Computed values

We ran GGA-PBEsol on AlB3Ga2N2Sb4 (space group Cm) and found that its elastic-constant Debye temperature T_D is 342.1 K. When CdInPSe (space group R3m) is calculated with r2SCAN meta-GGA, the elastic-constant Debye temperature T_D is 240.9 K. When thallium(I) nitrate (space group R3m) is calculated with r2SCAN meta-GGA (remark: doubtful: it relaxed to a cell whose proportions differ from the given one's by over 8%), the elastic-constant Debye temperature T_D is 144.2 K. When HZO (space group Cmmm) is calculated with GGA-PBEsol, the elastic-constant Debye temperature T_D is 528.6 K. We ran PET-MAD-S 1.6 (machine-learned potential) on LaYTl2Te4 (space group P2/m) and found that its elastic-constant Debye temperature T_D is 162.4 K. When CGeSn4 (space group Cm) is calculated with GGA-PBEsol, the elastic-constant Debye temperature T_D is 251.3 K. When C2TiW (space group Amm2) is calculated with GGA-PBEsol, the elastic-constant Debye temperature T_D is 589.6 K. We ran GGA-PBEsol on CsH2K (space group R3m) and found that its elastic-constant Debye temperature T_D is 188.7 K. We ran GGA-PBEsol on InO4W (space group Cmmm) and found that its elastic-constant Debye temperature T_D is 449.5 K. When S7TaY3 (space group Cmcm) is calculated with GGA-PBEsol, the elastic-constant Debye temperature T_D is 318.4 K. We ran GGA-PBEsol on AsBeRb (space group P-6m2) and found that its elastic-constant Debye temperature T_D is 315.3 K. We ran GGA-PBEsol on AlInK2Te4 (space group I-42m) and found that its elastic-constant Debye temperature T_D is 167.6 K. We ran GGA-PBEsol on high-temperature lanthanum borate and found that its elastic-constant Debye temperature T_D is 418.8 K. We ran GGA-PBEsol on Ag3CuIn2 (space group Pm) and found that its elastic-constant Debye temperature T_D is 237.4 K. When Al5AsSb4 (space group Imm2) is calculated with PET-OMAD-S+D3(BJ) (machine-learned potential), the elastic-constant Debye temperature T_D is 289.0 K. When TaNb3SbN3 (space group Cm) is calculated with GGA-PBEsol, the elastic-constant Debye temperature T_D is 428.0 K.